At the GW (G0W0 from HSE06) level, HgZnSSe (Pmm2) shows a calculated minimum vertical band gap of 1.298 eV.
According to DFT-LDA, In2AlGaSe6 (P1, no. 1) (under 8 GPa) has a calculated minimum vertical band gap of 0.963 eV.
At the DFT (r2SCAN) level, Zn2PCl2 (C2/m) shows a calculated minimum vertical band gap of 2.958 eV.
At the DFT (r2SCAN) level, KNa3S2 (P-4m2, no. 115) shows a calculated minimum vertical band gap of 2.949 eV.
At the LDA (VWN) level, NaSbO2 (C2/c, no. 15) shows a calculated minimum vertical band gap of 1.433 eV.
At the HSEsol level, InBNP (R3m, no. 160) (under 10 GPa) shows a calculated minimum vertical band gap of 1.056 eV.
According to RS-DDH, RbLiGeF6 (P312) (on the lattice of CsLiGeF6) has a calculated minimum vertical band gap of 12.15 eV.
At the hybrid DFT (HSE06) level, YScN2 (Pmmn) (-0.75% biaxial strain in the (001) plane) shows a calculated minimum vertical band gap of 0.939 eV.
According to vdW-DF-C09, Al2B3P4As (R3m) has a calculated minimum vertical band gap of 1.425 eV.
According to MN15, InGaBP3 (P3m1, no. 156) ((0001) in-plane biaxial strain of -0.5%) has a calculated minimum vertical band gap of 2.575 eV.
According to DFT (r2SCAN), CaB2HfO6 (R-3c, no. 167) ((0001) in-plane biaxial strain of -2.4%) has a calculated minimum vertical band gap of 5.671 eV.
At the DD-r2SCANH+SOC level, Li2SiTe3 (Cc, no. 9) shows a calculated minimum vertical band gap of 2.720 eV.